Computed values

RuB3 (No. 187) by anisotropic Eliashberg theory in PBEsol → superconducting critical temperature Tc (anisotropic Migdal–Eliashberg) 5.6 K
AgMgF5 (No. 74) by r²SCAN → heat of formation -2.3 eV atom⁻¹
CN2S2Cl2 (No. 11) by r2SCAN+D4 → magnetic moment 0.0 μ_B/atom
Rb4PbO3 (No. 61) by r2SCAN+rVV10 → heat of formation -1.4 eV atom⁻¹
LiMgGaH6 (C2) by r²SCAN → crystal density 1.89 g/cc, decomposition energy ΔEd (compound minus competing phases) 35 meV atom⁻¹, crystal binding energy relative to isolated atoms 2.40 eV atom⁻¹
CaCO3 (calcium carbonate) (No. 150) by r²SCAN → shear modulus μ 28 GPa, Young's modulus 75 GPa [experiment: CaCO3 (calcite, R-3c): shear modulus 32 GPa, Young's modulus 85 GPa]
Sc2(SO4)3 (scandium sulfate) (No. 167) by r²SCAN → calculated direct band gap 5.11 eV
Sr2BiH (No. 129) by r2SCAN+rVV10 → volume per atom 28 A^3/atom